Relaxed structures from a DFT study of Cu substituting for Al at the coincidence interface of RuAl(110) with O-terminated α-quartz SiO2(0001)

They can include metastable forms and reference structures, such as a clean host or a free molecule. Learned potentials proposed many of the starting structures, and made any amorphous part.

A periodic cell (Al65CuO72Ru66Si30), relaxed in r2SCAN with the first 38 atoms held:
234
Lattice="0 8.4365 0 -14.9137 0 0 -0.4803 -0.4658 24.4985" pbc="T T T"
Si -7.204 1.386 21.048
Si -12.244 1.448 21.085
Si -4.684 5.603 21.059
Si -9.737 5.685 21.062
Si -2.287 1.564 21.209
Si -14.626 5.866 21.15
O -5.94 1.934 21.897
O -3.353 5.96 21.913
O -13.342 0.714 22.037
O -10.944 1.733 22.004
O -10.786 4.905 22.041
O -5.75 5.009 22.131
O -13.321 6.007 22.081
O -8.534 6.11 22.073
O -8.107 0.61 22.187
O -1.005 1.626 22.215
O -3.445 1.168 22.319
O -0.766 5.387 22.341
Al -2.356 5.418 23.339
Al -5.171 1.172 23.378
Al -14.395 1.254 23.397
Ru -10.044 3.383 23.498
Ru -6.549 3.363 23.513
Al -11.093 0.989 23.643
Al -8.234 5.227 23.639
Al -11.251 5.661 23.627
Ru -9.485 7.542 23.556
Ru -12.856 7.611 23.581
Ru -3.693 7.573 23.608
Al -8.305 1.555 23.715
Ru -0.801 3.388 23.709
Al -14.129 5.356 23.68
Ru -6.838 7.683 23.672
Al -2.236 1.227 23.808
Ru -3.743 3.349 23.796
Al -5.337 5.646 23.759
Ru -0.823 7.485 23.801
Ru -12.723 3.238 23.884
Ru -6.244 1.716 1.102
Ru -12.247 1.816 1.054
Ru -3.24 5.909 1.11
Ru -9.246 5.957 1.141
Ru -0.343 6.01 1.146
Ru -9.264 1.726 1.183
Ru -0.242 1.701 1.197
Ru -3.337 1.761 1.183
Al -7.77 3.842 1.164
Al -4.845 3.867 1.245
Ru -12.217 5.926 1.181
Ru -6.303 5.965 1.18
Al -10.741 8.049 1.16
Al -4.759 8.054 1.199
Al -1.738 3.819 1.293
Al -13.816 3.895 1.324
Al -10.638 3.874 1.315
Al -13.648 8.06 1.26
Al -7.781 8.066 1.258
Al -1.863 8.105 1.274
Al -13.686 1.726 3.325
Al -10.761 1.74 3.31
Al -7.737 1.718 3.286
Al -4.813 1.741 3.3
Al -1.787 1.725 3.296
Ru -12.23 3.842 3.345
Ru -9.221 3.825 3.348
Ru -3.289 3.833 3.308
Ru -6.294 3.855 3.29
Al -10.722 5.94 3.321
Al -4.752 5.944 3.269
Al -13.724 5.954 3.32
Al -7.792 5.965 3.308
Al -1.799 5.954 3.311
Ru -6.262 8.05 3.319
Ru -12.205 8.051 3.315
Ru -9.266 8.067 3.312
Ru -3.306 8.065 3.308
Ru -0.291 8.057 3.301
Ru -0.301 3.838 3.375
Ru -6.266 1.733 5.419
Ru -3.291 1.733 5.388
Ru -0.282 1.732 5.423
Al -10.769 3.833 5.433
Al -7.719 3.84 5.429
Al -4.785 3.847 5.381
Al -1.821 3.839 5.432
Ru -0.309 5.945 5.434
Ru -6.263 5.954 5.396
Ru -3.279 5.957 5.403
Al -13.752 8.045 5.401
Al -10.701 8.053 5.424
Al -7.791 8.061 5.417
Al -4.765 8.063 5.421
Al -1.778 8.067 5.382
Ru -12.231 1.694 5.475
Ru -9.252 1.747 5.451
Al -13.675 3.839 5.466
Ru -9.248 5.924 5.467
Ru -12.222 5.96 5.472
Al -7.744 1.704 7.498
Al -4.738 1.736 7.519
Al -1.807 1.751 7.454
Ru -0.304 3.835 7.512
Ru -3.349 3.859 7.505
Al -13.76 5.908 7.518
Al -7.729 5.98 7.488
Al -4.758 5.977 7.467
Ru -6.276 8.072 7.495
Ru -3.21 8.067 7.489
Al -10.761 1.723 7.556
Al -13.726 1.755 7.568
Ru -9.211 3.83 7.592
Ru -6.284 3.834 7.58
Al -10.734 5.931 7.557
Al -1.797 5.954 7.561
Ru -12.27 8.039 7.558
Ru -0.269 8.06 7.582
Ru -12.14 3.816 7.713
Ru -9.333 8.065 7.671
Al -4.711 8.194 9.416
Al -1.853 3.958 9.451
Ru -9.234 1.628 9.622
Al -13.94 3.807 9.625
Ru -6.217 5.939 9.598
Ru -9.155 6.009 9.619
Ru -0.404 1.706 9.671
Ru -6.25 1.793 9.66
Ru -3.147 1.778 9.743
Ru -7.798 3.843 9.696
Al -4.742 3.829 9.685
Ru -12.322 5.822 9.673
Ru -13.62 8.014 9.686
Al -1.792 7.998 9.674
Al -7.52 8.085 9.695
Ru -12.271 1.76 9.849
Ru -0.292 5.948 9.785
Ru -3.39 6.018 9.758
Ru -11.032 8.031 9.756
Ru -10.36 3.847 9.858
Ru -9.291 7.878 11.444
Ru -12.23 3.579 11.454
Al -10.822 5.906 11.623
Al -4.879 6.732 11.599
Al -4.722 1.576 11.681
Cu -7.697 1.784 11.653
Al -1.47 2.583 11.729
Al -1.966 5.653 11.723
Al -14.076 1.077 11.771
Al -7.592 5.921 11.757
Al -13.609 6.26 11.934
Al -10.455 1.835 11.979
O -4.684 -0.023 12.631
O -2.264 3.976 12.646
O -13.553 4.607 12.836
O -7.709 4.584 12.836
O -14.474 7.994 12.798
O -11.976 6.602 12.947
O -6.282 6.674 12.872
O -10.49 0.339 13.013
O -14.927 2.351 12.965
O -9.093 2.413 12.986
O -4.553 2.67 13.031
O -1.807 6.631 13.144
Si -3.484 3.605 13.734
Si -8.475 3.632 13.83
Si -0.821 7.657 13.84
Si -5.734 7.901 13.8
Si -14.072 3.464 13.864
Si -11.262 7.704 13.932
O -6.826 0.532 14.302
O -1.676 0.511 14.348
O -4.183 4.943 14.311
O -9.674 4.427 14.601
O -12.921 2.663 14.703
O -12.369 0.083 14.779
O -14.975 4.298 14.913
O -10.232 6.971 14.949
O -2.739 2.853 14.954
O -7.465 3.015 14.956
O -15.035 6.984 15.133
O -4.966 7.305 15.086
Si -12.349 1.454 15.635
Si -2.122 1.5 15.557
Si -7.098 1.57 15.55
Si -4.482 5.852 15.619
Si -9.675 5.633 15.673
Si -14.657 5.593 15.836
O -10.844 1.745 16.154
O -13.091 5.656 16.219
O -8.172 5.868 16.228
O -5.737 1.685 16.407
O -0.81 1.885 16.404
O -3.101 6.037 16.431
O -8.313 1.025 16.472
O -3.214 0.858 16.561
O -5.63 5.226 16.579
O -13.271 1.203 16.932
O -10.618 5.219 16.919
Si -9.713 1.309 17.242
O -0.609 5.425 17.176
Si -7.064 5.414 17.324
Si -4.575 1.142 17.386
Si -12.111 5.432 17.484
Si -14.736 1.386 17.566
Si -2.147 5.542 17.629
O -10.128 -0.057 18.017
O -5.003 -0.248 18.071
O -7.479 4.039 18.075
O -2.608 4.085 18.12
O -0.372 -0.002 18.178
O -9.569 2.506 18.319
O -12.602 4.121 18.287
O -6.985 6.565 18.457
O -12.133 6.714 18.469
O -4.352 2.221 18.576
O -14.664 2.495 18.735
O -2.193 6.609 18.842
Si -8.571 3.477 19.145
Si -3.549 3.436 19.248
Si -6.025 7.629 19.19
Si -11.106 7.764 19.157
Si -13.641 3.559 19.387
Si -1.23 7.784 19.378
O -6.89 0.391 19.817
O -11.961 0.537 19.788
O -4.535 4.553 19.837
O -9.346 4.715 19.825
O -14.526 4.757 20.001
O -2.175 0.447 20.071
O -7.912 2.657 20.358
O -10.305 7.03 20.351
O -5.204 6.976 20.401
O -2.62 2.955 20.491
O -15.124 7.242 20.502
O -12.832 2.867 20.587

A periodic cell (Al65CuO72Ru66Si30), relaxed in r2SCAN with the first 38 atoms held:
234
Lattice="0 8.4365 0 -14.9137 0 0 -0.4803 -0.4658 24.4985" pbc="T T T"
Si -7.204 1.386 21.048
Si -12.244 1.448 21.085
Si -4.684 5.603 21.059
Si -9.737 5.685 21.062
Si -2.287 1.564 21.209
Si -14.626 5.866 21.15
O -5.94 1.934 21.897
O -3.353 5.96 21.913
O -13.342 0.714 22.037
O -10.944 1.733 22.004
O -10.786 4.905 22.041
O -5.75 5.009 22.131
O -13.321 6.007 22.081
O -8.534 6.11 22.073
O -8.107 0.61 22.187
O -1.005 1.626 22.215
O -3.445 1.168 22.319
O -0.766 5.387 22.341
Al -2.356 5.418 23.339
Al -5.171 1.172 23.378
Al -14.395 1.254 23.397
Ru -10.044 3.383 23.498
Ru -6.549 3.363 23.513
Al -11.093 0.989 23.643
Al -8.234 5.227 23.639
Al -11.251 5.661 23.627
Ru -9.485 7.542 23.556
Ru -12.856 7.611 23.581
Ru -3.693 7.573 23.608
Al -8.305 1.555 23.715
Ru -0.801 3.388 23.709
Al -14.129 5.356 23.68
Ru -6.838 7.683 23.672
Al -2.236 1.227 23.808
Ru -3.743 3.349 23.796
Al -5.337 5.646 23.759
Ru -0.823 7.485 23.801
Ru -12.723 3.238 23.884
Ru -6.244 1.718 1.103
Ru -12.246 1.819 1.053
Ru -3.241 5.91 1.111
Ru -9.246 5.959 1.14
Ru -0.346 6.01 1.146
Ru -9.264 1.729 1.182
Ru -0.245 1.703 1.196
Ru -3.338 1.762 1.185
Al -7.767 3.843 1.168
Al -4.847 3.868 1.246
Ru -12.218 5.927 1.18
Ru -6.302 5.966 1.18
Al -10.741 8.051 1.161
Al -4.76 8.056 1.2
Al -1.741 3.819 1.293
Al -13.817 3.897 1.325
Al -10.638 3.876 1.317
Al -13.649 8.061 1.26
Al -7.78 8.068 1.258
Al -1.864 8.107 1.276
Al -13.687 1.729 3.314
Al -10.758 1.741 3.309
Al -7.735 1.721 3.286
Al -4.817 1.744 3.303
Al -1.791 1.725 3.294
Ru -12.232 3.845 3.346
Ru -9.221 3.827 3.348
Ru -3.292 3.835 3.311
Ru -6.289 3.859 3.299
Al -10.723 5.942 3.319
Al -4.752 5.946 3.273
Al -13.727 5.955 3.321
Al -7.791 5.966 3.308
Al -1.802 5.957 3.313
Ru -12.207 8.053 3.313
Ru -9.265 8.068 3.309
Ru -6.262 8.052 3.321
Ru -3.309 8.066 3.313
Ru -0.292 8.057 3.303
Ru -0.305 3.84 3.375
Ru -6.27 1.739 5.427
Ru -3.297 1.74 5.388
Ru -0.281 1.739 5.411
Ru -9.247 1.754 5.45
Al -10.773 3.835 5.433
Al -7.714 3.847 5.434
Al -1.832 3.84 5.436
Al -4.774 3.851 5.408
Ru -0.317 5.943 5.44
Ru -6.259 5.959 5.397
Ru -3.274 5.958 5.413
Al -13.758 8.046 5.395
Al -10.7 8.059 5.416
Al -7.789 8.065 5.418
Al -4.768 8.068 5.426
Al -1.781 8.071 5.381
Ru -12.24 1.699 5.461
Al -13.68 3.846 5.47
Ru -9.251 5.927 5.464
Ru -12.224 5.963 5.471
Al -1.801 1.745 7.432
Al -10.777 1.722 7.522
Al -7.743 1.711 7.53
Al -4.74 1.748 7.52
Ru -0.325 3.836 7.505
Al -13.765 5.905 7.516
Al -7.724 5.987 7.483
Al -4.754 5.971 7.46
Ru -12.276 8.039 7.543
Ru -6.274 8.084 7.505
Ru -3.213 8.069 7.49
Al -13.734 1.763 7.554
Ru -9.209 3.834 7.588
Ru -6.278 3.84 7.591
Ru -3.308 3.853 7.561
Al -10.738 5.933 7.558
Al -1.8 5.941 7.596
Ru -0.274 8.063 7.574
Ru -12.156 3.822 7.715
Ru -9.33 8.063 7.652
Al -4.706 8.208 9.423
Ru -9.306 1.667 9.606
Ru -0.418 1.702 9.638
Al -13.983 3.825 9.621
Cu -1.791 3.972 9.636
Ru -9.155 6.04 9.615
Ru -6.207 5.958 9.596
Ru -6.215 1.802 9.707
Ru -3.13 1.785 9.706
Al -4.712 3.841 9.694
Ru -7.822 3.899 9.686
Ru -12.33 5.844 9.677
Ru -3.4 6.038 9.745
Ru -13.624 8.043 9.662
Al -1.808 8.016 9.679
Ru -11.035 8.063 9.736
Al -7.549 8.105 9.665
Ru -10.386 3.888 9.841
Ru -0.273 6.004 9.774
Ru -12.278 1.792 9.853
Ru -12.227 3.616 11.45
Al -7.805 1.878 11.513
Ru -9.286 7.904 11.457
Al -10.813 5.94 11.622
Al -4.868 6.739 11.6
Al -14.111 1.111 11.75
Al -4.648 1.572 11.683
Al -1.468 2.69 11.664
Al -1.972 5.649 11.696
Al -7.591 5.96 11.753
Al -13.6 6.301 11.935
Al -10.494 1.845 11.971
O -4.639 -0.024 12.643
O -2.27 4.009 12.67
O -7.624 4.589 12.822
O -14.478 8.021 12.781
O -14.922 2.398 12.928
O -8.915 2.412 12.889
O -13.54 4.654 12.852
O -11.972 6.66 12.929
O -6.284 6.716 12.869
O -4.53 2.666 13.039
O -10.452 0.402 13.071
O -1.814 6.657 13.105
Si -3.479 3.616 13.75
Si -8.405 3.661 13.822
Si -0.831 7.675 13.817
Si -5.709 7.923 13.801
Si -14.068 3.489 13.852
Si -11.25 7.733 13.935
O -1.674 0.53 14.341
O -6.796 0.57 14.291
O -4.2 4.949 14.317
O -9.651 4.415 14.543
O -12.929 2.674 14.698
O -12.365 0.092 14.79
O -14.983 4.302 14.909
O -10.233 6.957 14.936
O -2.743 2.87 14.979
O -7.444 3.031 14.971
O -15.047 6.988 15.106
O -4.974 7.315 15.098
Si -12.353 1.47 15.635
Si -2.12 1.509 15.558
Si -7.082 1.578 15.561
Si -9.682 5.612 15.644
Si -4.49 5.858 15.625
Si -14.667 5.605 15.821
O -10.843 1.761 16.149
O -13.102 5.671 16.207
O -8.185 5.841 16.216
O -5.733 1.69 16.428
O -0.811 1.888 16.409
O -3.11 6.041 16.436
O -8.316 1.033 16.455
O -3.212 0.853 16.556
O -5.638 5.231 16.581
O -13.269 1.219 16.936
O -10.637 5.174 16.87
Si -9.713 1.317 17.235
O -0.614 5.442 17.165
Si -7.073 5.415 17.323
Si -4.564 1.139 17.395
Si -12.115 5.425 17.462
Si -14.736 1.389 17.569
Si -2.148 5.548 17.629
O -10.125 -0.049 18.011
O -4.999 -0.25 18.075
O -7.475 4.043 18.082
O -2.602 4.09 18.123
O -0.367 -0.003 18.178
O -9.563 2.511 18.313
O -12.615 4.12 18.271
O -7 6.58 18.442
O -12.106 6.705 18.448
O -4.335 2.216 18.583
O -14.671 2.494 18.742
O -2.194 6.613 18.843
Si -8.57 3.479 19.148
Si -6.03 7.629 19.186
Si -11.099 7.764 19.152
Si -3.54 3.439 19.252
Si -13.642 3.559 19.383
Si -1.228 7.786 19.378
O -6.891 0.395 19.813
O -11.961 0.53 19.79
O -4.532 4.553 19.837
O -9.349 4.715 19.823
O -14.523 4.759 19.999
O -2.174 0.451 20.068
O -10.297 7.031 20.345
O -7.914 2.658 20.36
O -5.215 6.969 20.396
O -2.614 2.959 20.496
O -15.123 7.243 20.501
O -12.824 2.867 20.576

A periodic cell (Al65CuO72Ru66Si30), relaxed in r2SCAN with the first 38 atoms held:
234
Lattice="0 8.4365 0 -14.9137 0 0 -0.4803 -0.4658 24.4985" pbc="T T T"
Si -7.204 1.386 21.048
Si -12.244 1.448 21.085
Si -4.684 5.603 21.059
Si -9.737 5.685 21.062
Si -2.287 1.564 21.209
Si -14.626 5.866 21.15
O -5.94 1.934 21.897
O -3.353 5.96 21.913
O -13.342 0.714 22.037
O -10.944 1.733 22.004
O -10.786 4.905 22.041
O -5.75 5.009 22.131
O -13.321 6.007 22.081
O -8.534 6.11 22.073
O -8.107 0.61 22.187
O -1.005 1.626 22.215
O -3.445 1.168 22.319
O -0.766 5.387 22.341
Al -2.356 5.418 23.339
Al -5.171 1.172 23.378
Al -14.395 1.254 23.397
Ru -10.044 3.383 23.498
Ru -6.549 3.363 23.513
Al -11.093 0.989 23.643
Al -8.234 5.227 23.639
Al -11.251 5.661 23.627
Ru -9.485 7.542 23.556
Ru -12.856 7.611 23.581
Ru -3.693 7.573 23.608
Al -8.305 1.555 23.715
Ru -0.801 3.388 23.709
Al -14.129 5.356 23.68
Ru -6.838 7.683 23.672
Al -2.236 1.227 23.808
Ru -3.743 3.349 23.796
Al -5.337 5.646 23.759
Ru -0.823 7.485 23.801
Ru -12.723 3.238 23.884
Ru -6.244 1.719 1.104
Ru -12.247 1.818 1.053
Ru -3.241 5.912 1.111
Ru -9.246 5.959 1.14
Ru -0.344 6.011 1.146
Ru -9.264 1.728 1.183
Ru -0.245 1.702 1.197
Ru -3.339 1.761 1.184
Al -7.77 3.843 1.165
Al -4.845 3.869 1.246
Ru -12.218 5.928 1.18
Ru -6.304 5.966 1.179
Al -10.742 8.051 1.162
Al -4.763 8.056 1.199
Al -1.74 3.82 1.295
Al -13.818 3.896 1.325
Al -10.638 3.876 1.315
Al -13.648 8.061 1.26
Al -7.779 8.068 1.26
Al -1.864 8.107 1.274
Al -13.69 1.731 3.318
Al -10.758 1.742 3.311
Al -7.736 1.72 3.289
Al -4.819 1.745 3.304
Al -1.791 1.733 3.296
Ru -12.23 3.845 3.344
Ru -9.221 3.827 3.347
Ru -3.294 3.838 3.312
Ru -6.295 3.859 3.292
Al -10.724 5.943 3.32
Al -4.756 5.948 3.269
Al -13.726 5.958 3.318
Al -7.792 5.968 3.309
Al -1.801 5.956 3.31
Ru -12.209 8.055 3.315
Ru -9.265 8.068 3.311
Ru -6.261 8.054 3.325
Ru -3.309 8.07 3.307
Ru -0.294 8.062 3.299
Ru -0.302 3.843 3.378
Ru -6.269 1.736 5.431
Ru -3.296 1.738 5.39
Ru -0.285 1.735 5.422
Al -10.773 3.836 5.431
Al -7.717 3.846 5.431
Al -1.823 3.848 5.433
Al -4.79 3.853 5.386
Ru -6.262 5.963 5.396
Ru -3.281 5.968 5.401
Ru -0.312 5.956 5.433
Al -13.765 8.05 5.406
Al -10.703 8.059 5.418
Al -7.787 8.066 5.423
Al -4.759 8.071 5.439
Al -1.781 8.074 5.377
Ru -12.241 1.699 5.462
Ru -9.247 1.751 5.454
Al -13.68 3.847 5.462
Ru -9.251 5.928 5.464
Ru -12.225 5.966 5.469
Al -1.811 1.778 7.442
Al -10.779 1.721 7.525
Al -7.743 1.707 7.535
Al -4.735 1.739 7.53
Ru -0.298 3.844 7.514
Ru -3.356 3.864 7.512
Al -13.761 5.915 7.512
Al -7.726 5.986 7.483
Al -4.758 5.988 7.455
Ru -12.283 8.04 7.544
Ru -6.267 8.083 7.515
Ru -3.165 8.071 7.513
Al -13.729 1.761 7.559
Ru -9.211 3.83 7.586
Ru -6.287 3.834 7.589
Al -10.742 5.932 7.556
Al -1.801 5.946 7.553
Ru -0.307 8.069 7.631
Ru -12.153 3.821 7.71
Ru -9.335 8.061 7.657
Al -1.851 3.965 9.448
Al -4.669 8.204 9.428
Ru -9.305 1.658 9.61
Ru -0.416 1.726 9.649
Al -13.938 3.819 9.628
Ru -9.16 6.026 9.612
Ru -6.208 5.953 9.594
Ru -6.216 1.783 9.713
Ru -3.123 1.798 9.745
Al -4.743 3.828 9.695
Ru -7.828 3.887 9.688
Ru -12.333 5.844 9.68
Ru -3.398 6.015 9.738
Ru -13.66 8.032 9.656
Ru -11.04 8.05 9.737
Al -7.552 8.092 9.667
Ru -10.392 3.875 9.838
Ru -0.3 5.961 9.766
Cu -1.796 8.03 9.817
Ru -12.28 1.766 9.861
Al -7.805 1.866 11.517
Ru -12.218 3.598 11.465
Ru -9.291 7.892 11.455
Al -10.816 5.925 11.625
Al -4.877 6.731 11.598
Al -4.648 1.572 11.7
Al -1.501 2.578 11.719
Al -1.979 5.68 11.705
Al -7.591 5.948 11.748
Al -14.105 1.087 11.754
Al -13.601 6.279 11.93
Al -10.493 1.828 11.973
O -4.646 -0.031 12.647
O -2.266 3.992 12.639
O -13.549 4.63 12.843
O -7.629 4.576 12.816
O -14.476 7.999 12.787
O -14.93 2.365 12.949
O -8.917 2.399 12.893
O -11.976 6.643 12.936
O -6.287 6.703 12.872
O -10.452 0.384 13.072
O -4.539 2.667 13.058
O -1.812 6.639 13.138
Si -3.47 3.619 13.74
Si -8.407 3.651 13.821
Si -0.825 7.666 13.83
Si -5.714 7.912 13.803
Si -14.075 3.474 13.855
Si -11.252 7.719 13.938
O -1.673 0.525 14.341
O -6.802 0.56 14.293
O -4.181 4.955 14.311
O -9.651 4.406 14.545
O -12.932 2.666 14.702
O -12.363 0.084 14.793
O -14.982 4.302 14.907
O -10.233 6.947 14.939
O -2.721 2.874 14.964
O -7.443 3.025 14.969
O -15.041 6.99 15.124
O -4.975 7.31 15.101
Si -12.351 1.462 15.637
Si -2.113 1.511 15.554
Si -7.082 1.572 15.56
Si -9.678 5.603 15.645
Si -4.482 5.855 15.624
Si -14.662 5.599 15.826
O -10.842 1.757 16.148
O -13.096 5.661 16.209
O -8.179 5.832 16.212
O -5.732 1.685 16.425
O -0.801 1.884 16.404
O -3.104 6.041 16.438
O -8.314 1.03 16.458
O -3.208 0.864 16.554
O -5.631 5.221 16.576
O -13.264 1.212 16.941
O -10.63 5.168 16.875
Si -9.712 1.316 17.236
O -0.609 5.432 17.17
Si -7.065 5.411 17.319
Si -4.561 1.141 17.394
Si -12.11 5.421 17.465
Si -14.732 1.387 17.57
Si -2.144 5.545 17.631
O -10.123 -0.048 18.014
O -4.99 -0.249 18.076
O -7.47 4.043 18.084
O -2.602 4.087 18.122
O -0.367 -0.003 18.179
O -9.561 2.513 18.311
O -12.609 4.118 18.277
O -6.991 6.581 18.433
O -12.103 6.705 18.446
O -4.339 2.219 18.582
O -14.669 2.494 18.74
O -2.19 6.61 18.845
Si -8.568 3.48 19.147
Si -6.026 7.63 19.184
Si -11.099 7.764 19.153
Si -3.541 3.439 19.252
Si -13.641 3.559 19.385
Si -1.227 7.785 19.379
O -6.889 0.395 19.812
O -11.962 0.53 19.789
O -4.532 4.554 19.836
O -9.347 4.716 19.822
O -14.523 4.759 19.999
O -2.174 0.45 20.068
O -10.299 7.031 20.347
O -7.915 2.657 20.36
O -5.215 6.969 20.396
O -2.614 2.959 20.496
O -15.122 7.244 20.503
O -12.827 2.867 20.58

A periodic cell (Al65CuO72Ru66Si30), relaxed in r2SCAN with the first 38 atoms held:
234
Lattice="0 8.4365 0 -14.9137 0 0 -0.4803 -0.4658 24.4985" pbc="T T T"
Si -7.204 1.386 21.048
Si -12.244 1.448 21.085
Si -4.684 5.603 21.059
Si -9.737 5.685 21.062
Si -2.287 1.564 21.209
Si -14.626 5.866 21.15
O -5.94 1.934 21.897
O -3.353 5.96 21.913
O -13.342 0.714 22.037
O -10.944 1.733 22.004
O -10.786 4.905 22.041
O -5.75 5.009 22.131
O -13.321 6.007 22.081
O -8.534 6.11 22.073
O -8.107 0.61 22.187
O -1.005 1.626 22.215
O -3.445 1.168 22.319
O -0.766 5.387 22.341
Al -2.356 5.418 23.339
Al -5.171 1.172 23.378
Al -14.395 1.254 23.397
Ru -10.044 3.383 23.498
Ru -6.549 3.363 23.513
Al -11.093 0.989 23.643
Al -8.234 5.227 23.639
Al -11.251 5.661 23.627
Ru -9.485 7.542 23.556
Ru -12.856 7.611 23.581
Ru -3.693 7.573 23.608
Al -8.305 1.555 23.715
Ru -0.801 3.388 23.709
Al -14.129 5.356 23.68
Ru -6.838 7.683 23.672
Al -2.236 1.227 23.808
Ru -3.743 3.349 23.796
Al -5.337 5.646 23.759
Ru -0.823 7.485 23.801
Ru -12.723 3.238 23.884
Ru -6.247 1.72 1.103
Ru -12.248 1.818 1.053
Ru -3.244 5.912 1.108
Ru -9.247 5.96 1.139
Ru -0.346 6.012 1.142
Ru -9.266 1.73 1.183
Ru -0.246 1.703 1.195
Ru -3.342 1.765 1.182
Al -7.773 3.844 1.161
Al -4.849 3.87 1.244
Ru -12.219 5.929 1.179
Ru -6.306 5.967 1.178
Al -10.743 8.052 1.159
Al -4.764 8.058 1.196
Al -1.742 3.822 1.292
Al -13.819 3.898 1.323
Al -10.64 3.877 1.315
Al -13.65 8.063 1.258
Al -7.783 8.07 1.256
Al -1.867 8.108 1.272
Al -13.694 1.732 3.319
Al -10.76 1.744 3.31
Al -7.742 1.722 3.288
Al -4.824 1.747 3.302
Al -1.796 1.732 3.292
Ru -12.235 3.845 3.343
Ru -9.223 3.829 3.345
Ru -3.299 3.838 3.306
Ru -6.302 3.861 3.29
Al -10.725 5.944 3.315
Al -4.76 5.949 3.267
Al -13.729 5.96 3.312
Al -7.797 5.97 3.306
Al -1.809 5.959 3.302
Ru -12.209 8.057 3.311
Ru -9.269 8.07 3.309
Ru -6.269 8.055 3.318
Ru -3.315 8.071 3.303
Ru -0.297 8.063 3.296
Ru -0.307 3.844 3.372
Ru -6.279 1.74 5.427
Ru -3.304 1.743 5.386
Ru -0.294 1.736 5.419
Al -10.774 3.836 5.426
Al -7.726 3.849 5.435
Al -1.831 3.845 5.427
Al -4.8 3.855 5.383
Ru -6.271 5.965 5.393
Ru -3.289 5.964 5.396
Ru -0.325 5.952 5.42
Al -13.76 8.051 5.391
Al -10.706 8.06 5.419
Al -7.799 8.068 5.42
Al -4.774 8.073 5.419
Al -1.794 8.076 5.369
Ru -12.242 1.699 5.464
Ru -9.254 1.753 5.455
Al -13.686 3.844 5.459
Ru -9.256 5.929 5.461
Ru -12.227 5.966 5.458
Al -1.822 1.761 7.446
Al -10.783 1.716 7.528
Al -7.75 1.712 7.536
Al -13.733 1.762 7.547
Al -4.749 1.75 7.528
Ru -0.319 3.84 7.504
Ru -3.36 3.868 7.503
Al -13.776 5.908 7.474
Al -7.735 5.99 7.487
Al -4.767 5.988 7.456
Al -1.812 5.959 7.55
Ru -6.278 8.09 7.5
Ru -3.215 8.077 7.487
Ru -9.222 3.832 7.592
Ru -6.297 3.841 7.591
Al -10.732 5.934 7.55
Ru -12.287 8.022 7.557
Ru -0.284 8.068 7.569
Ru -12.152 3.831 7.7
Ru -9.342 8.058 7.662
Al -1.86 3.976 9.445
Al -4.708 8.21 9.421
Ru -9.302 1.662 9.614
Al -13.944 3.796 9.624
Ru -12.382 5.826 9.614
Ru -6.216 5.964 9.593
Ru -9.162 6.05 9.646
Ru -0.41 1.715 9.652
Ru -6.218 1.8 9.715
Al -4.747 3.841 9.69
Ru -7.848 3.905 9.692
Ru -0.271 5.954 9.726
Ru -13.676 8.05 9.652
Al -1.807 8.002 9.679
Al -7.542 8.109 9.658
Ru -12.291 1.782 9.837
Ru -3.136 1.792 9.758
Ru -10.416 3.882 9.85
Ru -3.404 6.029 9.756
Ru -11.08 8.062 9.771
Ru -9.277 7.925 11.431
Al -7.794 1.907 11.521
Ru -12.194 3.558 11.484
Al -10.892 5.952 11.599
Al -4.878 6.75 11.606
Al -4.656 1.578 11.716
Al -1.507 2.606 11.729
Al -1.998 5.668 11.716
Al -7.572 5.949 11.746
Al -14.103 1.139 11.775
Cu -13.574 6.541 11.79
Al -10.471 1.818 11.996
O -2.287 4.012 12.645
O -4.646 -0.027 12.658
O -7.621 4.59 12.823
O -14.503 -0.231 12.851
O -14.98 2.406 12.935
O -8.907 2.425 12.897
O -13.343 4.457 12.854
O -6.288 6.714 12.877
O -11.745 6.543 13.045
O -10.399 0.389 13.094
O -4.536 2.666 13.078
O -1.739 6.667 13.089
Si -3.473 3.625 13.76
Si -8.395 3.669 13.837
Si -0.801 7.715 13.831
Si -5.713 7.915 13.819
Si -14.048 3.434 13.867
Si -11.128 7.688 13.993
O -6.8 0.564 14.302
O -4.183 4.966 14.319
O -1.74 0.511 14.363
O -9.627 4.43 14.568
O -12.993 2.536 14.734
O -12.278 -0.003 14.849
O -14.942 4.341 14.86
O -2.713 2.893 14.983
O -7.425 3.031 14.972
O -10.055 7.018 15.018
O -15.032 7.025 15.129
O -4.983 7.307 15.119
Si -2.11 1.52 15.569
Si -7.074 1.578 15.568
Si -4.462 5.861 15.642
Si -12.344 1.382 15.67
Si -9.618 5.616 15.683
Si -14.635 5.625 15.799
O -10.845 1.753 16.174
O -13.074 5.67 16.206
O -8.114 5.779 16.25
O -5.72 1.687 16.427
O -0.769 1.876 16.384
O -3.071 6.055 16.428
O -8.304 1.043 16.47
O -3.191 0.896 16.598
O -5.573 5.208 16.625
O -10.604 5.191 16.89
O -13.249 1.131 16.98
O -0.587 5.423 17.145
Si -9.703 1.321 17.248
Si -4.559 1.154 17.412
Si -7.011 5.382 17.363
Si -12.093 5.431 17.463
Si -14.723 1.373 17.57
Si -2.115 5.538 17.617
O -10.099 -0.041 18.038
O -4.983 -0.242 18.088
O -7.416 4.017 18.133
O -2.594 4.084 18.11
O -0.39 0.003 18.189
O -9.549 2.527 18.312
O -12.591 4.128 18.281
O -12.095 6.713 18.448
O -6.964 6.563 18.466
O -4.355 2.232 18.602
O -14.654 2.5 18.723
O -2.174 6.589 18.847
Si -3.532 3.448 19.248
Si -8.558 3.48 19.161
Si -6.014 7.635 19.198
Si -11.092 7.768 19.159
Si -13.632 3.564 19.377
Si -1.235 7.78 19.387
O -6.887 0.402 19.81
O -11.96 0.531 19.793
O -4.52 4.567 19.832
O -9.336 4.725 19.82
O -14.518 4.761 19.997
O -2.19 0.436 20.08
O -7.936 2.655 20.389
O -10.302 7.033 20.359
O -5.206 6.984 20.418
O -2.606 2.959 20.492
O -15.125 7.247 20.512
O -12.828 2.867 20.58
